DFT results

r2SCAN+rVV10 run on PaTeI2 in Cm finished: shortest Pa–Te distance = 3.05 Å, shortest Pa–I distance = 3.11 Å
r²SCAN run on InTi2N in R-3m finished: shortest Ti–N distance = 2.09 Å, shortest Ti–In distance = 2.98 Å
r²SCAN run on In2PtPd3La2 in P3m1 finished: shortest Pd–In distance = 2.77 Å, shortest Pt–In distance = 2.78 Å, shortest La–Pd distance = 3.05 Å
r2SCAN+U+rVV10 run on MoK2Br4F2 in Fmmm finished: shortest Mo–F distance = 1.91 Å, shortest Mo–Br distance = 2.56 Å, shortest K–Br distance = 3.36 Å